Calculated properties

When CuAl2S4 (No. 227) is calculated with HSE06, the calculated bandgap energy is 0.00 eV.

When Na2Pb3S4 (No. 15) is calculated with r2SCANh, the calculated bandgap energy is 2.30 eV.

We ran HSE06 on Mg2FeH6 (No. 225) and found that its calculated bandgap energy is 4.26 eV.

When Na4CrO5 (No. 79) is calculated with r2SCAN+U, the calculated bandgap energy is 1.38 eV.

We ran r2SCAN+D4 on P4O7Se (No. 2) and found that its calculated bandgap energy is 3.88 eV.

We ran G0W0 with spin-orbit coupling on Bi2TiO5 (Cmc21) and found that its calculated bandgap energy is 4.01 eV.

When AlNb3O9 (No. 188) is calculated with HSE06, the calculated bandgap energy is 5.36 eV.

We ran HSE06 on alpha-Hg3S2Cl2 (No. 199) and found that its calculated bandgap energy is 3.15 eV. In the lab, Hg3S2Cl2 (I213) shows a band gap of 2.56 eV (indirect).

We ran DD-r2SCANH with spin-orbit coupling on huanzalaite (MgWO4) and found that its calculated bandgap energy is 5.86 eV. As measured, it has a band gap of 4.06 eV (wolframite, direct, optical absorption).

We ran HSE06 on MgIn2GeN4 (I-42m) and found that its calculated bandgap energy is 1.95 eV.

We ran HSE06 on ordered Mg0.5Cd0.25Zn0.25S (No. 121) and found that its calculated bandgap energy is 3.50 eV.

When BaZnOSe (Cmcm) is calculated with r2SCANh, the calculated bandgap energy is 3.06 eV.

When Al2CS (R-3m) is calculated with HSE06, the calculated bandgap energy is 2.30 eV.

When Ga4VO8 (C2/m) is calculated with HSE06, the calculated bandgap energy is 3.17 eV.

We ran GW (G0W0@r2SCAN) on Bi3ScO6 (No. 148) (start: r²SCAN) and found that its calculated bandgap energy is 3.19 eV.

When Rb2NaP (No. 194) is calculated with HSE06, the calculated bandgap energy is 0.90 eV.